Simulation summary

With r2SCAN+rVV10, we obtain for Ru_3 cluster supported on a MoS$_2$ monolayer (lowest form found, unreacted with the surface) (remark: this method missed its lab check; rests on an intact structure that is metastable against reacting with the surface) an energy cost of splitting off one atom as an isolated adatom of 1.71 eV.
Calculations on perovskite-type SrTiO$_3$ ((111) film at -3% biaxial strain, space group C2/m) with r2SCAN+rVV10 (remark: not checked against measurements) yield a Ti effective coordination number of 6, a largest Ti displacement magnitude u$_{max}$ from ideal positions of 0.00 Å and a largest O displacement magnitude u$_{max}$ from ideal positions of 0.21 Å.
Calculations on the reaction AlClI3* → AlClI2* + I* on Al-terminated γ-TiAl(110) with harmonic transition-state theory on rev-vdW-DF2 (remark: this method missed its lab check on barriers; a bond is so stretched that an adsorbate may be little more than its pieces; only an estimate, as no saddle converged) yield a log10 of the forward rate coefficient in s⁻¹ at 200 °C of 12.1, a log10 of the forward rate coefficient in s⁻¹ at 300 °C of 12.2 and a log10 of the forward rate coefficient in s⁻¹ at 400 °C of 12.2.
With scalar-relativistic ωB97M-V, we obtain for a neutral Sc atom interacting with a second neutral Sc atom in vacuum (lowest electronic state found, relative to the separate atoms) (remark: not checked against measurements) an interaction potential at an internuclear distance of 0.2 Å of 8485.2 eV, an interaction potential at an internuclear distance of 0.25 Å of 5377.8 eV, an interaction potential at an internuclear distance of 0.3 Å of 3533.7 eV, an interaction potential at an internuclear distance of 0.35 Å of 2411.4 eV, an interaction potential at an internuclear distance of 0.4 Å of 1689.1 eV and an interaction potential at an internuclear distance of 0.45 Å of 1218.5 eV.
With PBE0-D3(BJ)//ωB97X-D3(BJ), we obtain for the gas-phase reaction MoOF4 + SiH(OSiH3)3 → Mo(Si(OSiH3)3)(OH)F4 (second reactant: a molecular model of a hydride; surface modeled: silica) (remark: not checked against measurements; a species has a lower, rearranged form) a 298 K reaction enthalpy of 84.2 kJ mol⁻¹.
With a collision-limit estimate on CCSD(T)//PBE0-D3(BJ), we obtain for the gas-phase reaction TiF3(OH) → TiF2(OH) + F (remark: not checked against measurements) a log10 k$_∞$ (s⁻¹), upper bound, 200 °C of -43.7, a log10 k$_∞$ (s⁻¹), upper bound, 300 °C of -33.1 and a log10 k$_∞$ (s⁻¹), upper bound, 400 °C of -25.6.
With r2SCAN+rVV10, we obtain for a surface Rh atom (bonded to 9 Rh, and to 2 C of the adsorbate; 0.2 Å above the adsorbate-free surface's top heavy atom; one of 2 alike) beside the adsorbed product of the step RuCp2 → Ru(C5H5)* + C5H5* on pristine Rh(111) (coverage 1.01 per nm²) (remark: the product may have lower forms) a minimum Rh–Rh bond length of 2.67 Å, a largest bond length d(Rh–Rh) of 2.78 Å, a minimum Rh–C bond distance to the adsorbed species of 2.16 Å and a d$_{max}$(Rh–C) to the adsorbate of 2.19 Å.
Calculations on an O atom (neighbours Zn at 1.88 Å (which has 3 O), Zn at 1.94 Å (4 O), In at 2.03 Å (6 O); 3.02 Å from the defect) at an O vacancy (charge 0; the missing O was bonded to 1 In and 3 Zn; nearest metals Zn at 1.5 Å, Zn at 1.6 Å, In at 2.0 Å, Zn at 3.1 Å and Ga at 3.6 Å) in amorphous InGaZnO_x (In/Ga/Zn molar ratio 2/1/2) (1 eV broadening, energy scale calibrated to ZnO's measured peak) with LAK with a full core hole on r2SCAN geometries (remark: not checked against measurements; a learned potential made the glass) yield an absolute height of the 1st of 4 peaks in the oxygen K-edge absorption spectrum of 0.91 Mb, an O K-edge absorption cross section at the 2nd of 4 peaks of 0.73 Mb, an O K-edge XANES peak cross-section (peak 3 of 4) of 0.63 Mb and an O K-edge NEXAFS peak height (absolute cross section, 4th of 4 peaks) of 0.37 Mb.